Crystal, Symmetry, System, Method, Computed band gap [eV], experiment
Mg2SnO4, C2/m, -, CAM-B3LYP, 7.41, -
In3Se4, R-3m, -, r2SCAN, 0.00, "In3Se4 (phase not stated): optical gap = 0.55 eV (approximate, self-doped n-type)"
AgAu7CuSn2, Cm, "-2.25% uniaxial strain along [100], other dimensions held", HSE06, 0.00, -
Y2WMoSi2C, Cm, -1% uniaxial strain along [001], HSE06, 0.00, -
Ti₃Y₅N₈, R3̄m, "+1.6% [11̄00] uniaxial strain, lateral dimensions fixed", r2SCAN, 0.00, -
C₂₂H₂₅Br₂NO₂S₂Sn, P1̄, -, HSE06+D3(BJ), 2.53, -
ZrAl₄GeS₁₀, Amm2, (100) in-plane biaxial strain of +0.5%, HSE06, 1.44, -
AlB₂N₂As, P3m1, -, BLYP, 0.00, -
KAgCrO4, I-4, -, HSE06, 3.32, -
PtCoLaSi₂, P4/nmm, with the lattice vectors of LaIrPtSi₂, HSE06, 0.00, -
CTe₂, P4₂/mnm, under an applied pressure of 2 GPa, HSE06, 0.42, -
SnCo₂Cr, Fm3̄m, with the lattice vectors of CrRh₂Sn, PBEsol+DMFT, 0.00, -